HSE06 hybrid DFT predicts that monoclinic BiSiF7 (P2_1, monoclinic) has a theoretical Eg^dir of 7.61 eV, a theoretical band-gap energy (incl. SOC) of 5.95 eV and a theoretical lowest direct bandgap including spin-orbit interaction of 6.01 eV.